Calculated properties

[transition-state theory on r2SCAN+rVV10] pristine Ru(0001), reaction Ru(chd)(CO)3 → C9H7O3Ru* + H* (by C-H scission; Ru(chd)(CO)3 = tricarbonyl(1,3-cyclohexadiene)ruthenium) at a full inhibitor layer of acetic acid (bound by AcOH → C2H3O2* + ½ H2; 7.6 per nm²), at a gas pressure of 10 Pa, in a 1.57 nm² simulation cell (remark: not checked against measurements; a surface atom is drawn up, over an unknown barrier; from a constrained structure, not a true saddle; the inhibitors move aside, over an unknown barrier; with estimated vibrations): log10(A / s⁻¹) for the reaction from the adsorbed state at 250 °C = 10.2, log10 of the rate constant from the adsorbed state in s⁻¹ at 250 °C = -45.1
[transition-state theory on r2SCAN+rVV10] amorphous Si3N4 with 4.3 NH2 and 4.3 NH per nm², reaction RuO4 → RuO4* (in which the surface's Si-N bond parts) at a full inhibitor layer of hexafluoroacetylacetone (enol) (bound by Hhfac + NH2* → C5HO2F6* + NH3; 1.7 per nm²), 1.16 nm² cell, gas at 10 Pa (remark: not checked against measurements; a structure isn't fully relaxed; from a constrained structure, not a true saddle; its edge-sharing tetrahedra may be unusually reactive; one patch of a glass that a learned potential made; the slab has a lower form; with estimated vibrations): log10(A / s⁻¹) for the reaction from the adsorbed state at 250 °C = 12.3, log10 of the rate constant from the adsorbed state in s⁻¹ at 250 °C = -15.8
[transition-state theory on r2SCAN+rVV10] bare TiN(100), reaction [C6H4N3]* + MoCl5 → Cl* + [C6H4N3]MoCl4* at a full inhibitor layer of benzotriazole (bound by benzotriazole → C6H4N3* + ½ H2; 5.0 per nm²), 1.78 nm² cell, gas at 10 Pa (remark: not checked against measurements; a structure isn't fully relaxed; from a constrained structure, not a true saddle; its electronic state is in doubt; the adsorbed precursor is ionized, so this holds only at about one per cell; with estimated vibrations): log10(A / s⁻¹) for the reaction from the adsorbed state at 400 °C = 10.8, log10 of the rate constant from the adsorbed state in s⁻¹ at 400 °C = -35.3
[transition-state theory on r2SCAN+rVV10] amorphous HfO2 film surface with an areal OH density of 6.7/nm², reaction [C2F3O2]* + Hf(NMe2)4 → NMe2* + [C2F3O2]Hf(NMe2)3* (Hf(NMe2)4 = tetrakis(dimethylamido)hafnium) at a full inhibitor layer of CF3COOH (bound by CF3COOH + OH* → C2O2F3* + H2O; 4.2 per nm²), less one molecule per cell,, at a gas pressure of 10 Pa, in a 1.19 nm² simulation cell (remark: not checked against measurements; from a constrained structure, not a true saddle; one patch of a glass that a learned potential made; the constraint may raise the top; with estimated vibrations): log10(A / s⁻¹) for the reaction from the adsorbed state at 250 °C = 7.5, log10 of the rate constant from the adsorbed state in s⁻¹ at 250 °C = 2.1
[transition-state theory on r2SCAN+rVV10] pristine Cu(111), reaction Hf(NMe2)4 → Hf(NMe2)3* + NMe2* (Hf(NMe2)4 = tetrakis(dimethylamido)hafnium) at a full inhibitor layer of trichloro(propyl)silane (bound by Si(nPr)Cl3 → SiC3H7Cl2* + Cl*; 2.0 per nm²), at a gas pressure of 10 Pa, in a 1.48 nm² simulation cell (remark: not checked against measurements; the inhibitors move aside, over an unknown barrier; with estimated vibrations): log10(A / s⁻¹) for the reaction from the adsorbed state at 250 °C = 9.9, log10 of the rate constant from the adsorbed state in s⁻¹ at 250 °C = 1.4
[transition-state theory on r2SCAN+rVV10] amorphous SiO2 film surface with an areal OH density of 4.1/nm², reaction MoF6 → MoF5* + F* at a full inhibitor layer of (dimethylamino)trimethylsilane (bound by SiMe3(NMe2) + H* → SiC3H9* + C2H7N; 2.8 per nm²), less one molecule per cell,, at a gas pressure of 10 Pa, in a 1.45 nm² simulation cell (remark: not checked against measurements; an unconfirmed saddle; one patch of a glass that a learned potential made; the slab has a lower form; with estimated vibrations): log10(A / s⁻¹) for the reaction from the adsorbed state at 400 °C = 11.2, log10 of the rate constant from the adsorbed state in s⁻¹ at 400 °C = 7.7
[transition-state theory on r2SCAN+rVV10] amorphous Al2O3 with 7.2 OH per nm², reaction O-H* + Ru(tmm)(CO)3 → O-Ru(CO)3(tmm·H)* (Ru(tmm)(CO)3 = tricarbonyl(trimethylenemethane)ruthenium) at a full inhibitor layer of acetic acid (bound by AcOH + OH* → C2H3O2* + H2O; 5.4 per nm²), 1.11 nm² cell, gas at 10 Pa (remark: not checked against measurements; a surface atom is drawn up, over an unknown barrier; from a constrained structure, not a true saddle; one patch of a glass that a learned potential made; the reference layer relaxed to a lower form; the slab has a lower form; with estimated vibrations): log10(A / s⁻¹) for the reaction from the adsorbed state at 250 °C = 12.0, log10 of the rate constant from the adsorbed state in s⁻¹ at 250 °C = -25.1
[transition-state theory on r2SCAN+rVV10] pristine W(110), reaction [S]* + Mo(C6H6)2 → [S]Mo(C6H6)* + C6H6 at a full inhibitor layer of butanethiol (bound by BuSH → C4H9* + S* + ½ H2; 2.7 per nm²), at a gas pressure of 10 Pa, in a 1.48 nm² simulation cell (remark: not checked against measurements; an unconfirmed saddle; with estimated vibrations): log10(A / s⁻¹) for the reaction from the adsorbed state at 250 °C = 11.9, log10 of the rate constant from the adsorbed state in s⁻¹ at 250 °C = -9.3
[transition-state theory on r2SCAN+rVV10] hydroxylated m-ZrO2(-111), bridging OH coverage 4.5 nm⁻², reaction EtOH → OEt* + H* (by O-H scission; EtOH = ethanol), at a gas pressure of 10 Pa, in a 1.33 nm² simulation cell (remark: this method missed its lab check on sticking probabilities; a lower path may exist; includes a rearrangement of the surface; with estimated vibrations): log10(A / s⁻¹) for the reaction from the adsorbed state at 250 °C = 13.9, log10 of the rate constant from the adsorbed state in s⁻¹ at 250 °C = 8.4
[transition-state theory on r2SCAN+rVV10] pristine Mo(110), reaction [C2H3O]* + Hf(NMe2)4 → NMe2* + [C2H3O]Hf(NMe2)3* (Hf(NMe2)4 = tetrakis(dimethylamido)hafnium) at a full inhibitor layer of acetic acid (bound by AcOH → C2H3O* + O* + ½ H2; 3.9 per nm²), at a gas pressure of 10 Pa, in a 1.54 nm² simulation cell (remark: not checked against measurements; with estimated vibrations): log10(A / s⁻¹) for the reaction from the adsorbed state at 250 °C = 9.1, log10 of the rate constant from the adsorbed state in s⁻¹ at 250 °C = 2.3
[transition-state theory on r2SCAN+rVV10] amorphous TiO2 film surface with an areal OH density of 4.1/nm², reaction O-[C6H11]* + MoO2Cl2 → O-MoOCl2(O[C6H11])* at a full inhibitor layer of 3-hexyne (bound by hexyne + H* → C6H11*; 2.7 per nm²), at a gas pressure of 10 Pa, in a 1.46 nm² simulation cell (remark: not checked against measurements; an unconfirmed saddle; one patch of a glass that a learned potential made; with estimated vibrations): log10(A / s⁻¹) for the reaction from the adsorbed state at 400 °C = 13.2, log10 of the rate constant from the adsorbed state in s⁻¹ at 400 °C = 5.4
[transition-state theory on r2SCAN+rVV10] wurtzite-structure (B4) CoO(0001) with 5.7 bridging OH per nm², standing in for the native oxide of cobalt, reaction O-H* + HfCp(OMe)3 → O-Hf(OMe)3* + CpH (HfCp(OMe)3 = (cyclopentadienyl)trimethoxohafnium), at a gas pressure of 10 Pa, in a 1.40 nm² simulation cell (remark: this method missed its lab check on sticking probabilities; includes a rearrangement of the surface; other bonds change too; with estimated vibrations): log10(A / s⁻¹) for the reaction from the adsorbed state at 250 °C = 14.8, log10 of the rate constant from the adsorbed state in s⁻¹ at 250 °C = 9.3